Calculated properties

## AlB$_{7}$Sb$_{8}$ (space group No. 187)
vdW-DF-cx results
computed E$_{gap}$: 0.00 eV

## Li$_{5}$NaSb$_{2}$ (space group No. 156)
LDA results
volume: 20.0 Å³/atom